First-principles data

We ran r2SCAN+rVV10 on the (211) surface of Sc4Ir7Ga6 (Im-3m) and found that its work function is 4.08 eV.